Computed values

SCAN+rVV10 run on KMg2Cd2P3 (R-3m) finished: formation energy from the elements = -0.5 eV atom⁻¹